The Cd–Li complex (Cd_Ga–Liᵢ) in GaN (charge 0, atom: Cd with 4 N at 2.13 to 2.25 Å and 1 Li at 2.40 Å, part of the defect) was studied in r2SCAN ΔSCF (remark: such values missed their lab check, which had only other elements), where its core-level Cd 3d binding-energy shift (relative to Cd on Ga's site at charge -1) equals 0.72 eV, its initial-state part of the Cd 3d shift (relative to Cd on Ga's site at charge -1) equals 0.76 eV and its final-state (screening) part of the Cd 3d shift (relative to Cd on Ga's site at charge -1) equals -0.04 eV.

Within r2SCAN ΔSCF, the Ag–vacancy complex (Ag_Cd–Vac_Te) in CdTe (charge +1, atom: Cd with 3 Te at 2.76 to 2.77 Å, 3.5 Å from the defect) (remark: such values missed their lab check, which had only other elements) is found to have a core-level Cd 3d binding-energy shift (relative to the perfect crystal) of 0.75 eV, an initial-state part of the Cd 3d shift (relative to the perfect crystal) of 0.67 eV and a final-state (screening) part of the Cd 3d shift (relative to the perfect crystal) of 0.08 eV.